DFT results

formula & space group & theory & lowest direct exciton binding energy [eV] & lowest optically allowed excitonic transition energy [eV] & refractive index n at 589 nm with electron-hole interaction \\
\hline
Ca$_{2}$MoO$_{5}$ & #107 & G0W0+BSE & 2.669 & 2.961 & 1.776 \\